First-principles data

monoclinic GaLiSi2O6 (#5) by r2SCAN, at 0 K, by one route => spontaneous polarisation 0.9 μC/cm²
cubic intermetallic Li2NiGa (#216) by phonons alone in PBEsol, at 300 K => mean free path of electrons at 300 K 10.3 nm
orthorhombic NaTaS3 (sodium tantalum sulfide) (#62) by r2SCAN, averaged at 300 K => mean hole mass 0.47 mₑ
tetragonal MgCaSiO4 (#82) by r2SCAN+rVV10 => density 3.02 g/cm³, cohesive energy 5.99 eV/atom; vs lab value: MgCaSiO4 (monticellite (olivine type), Pnma): density = 3.06 g/cm³
rhombohedral AgSnF3 (silver tin fluoride) (#161) by r2SCAN+rVV10 => formation energy -1.99 eV per atom
wurtzite-derived TiZnN2 by DFT-r2SCAN => electron effective mass 1.13 electron masses
monoclinic Ca2Ti3O8 (calcium titanium oxide) (#10) by DFT-r2SCAN => formation energy -3.26 eV per atom
orthorhombic Cr2B3 (chromium boride) (#63) by DFT-r2SCAN => formation energy -0.37 eV per atom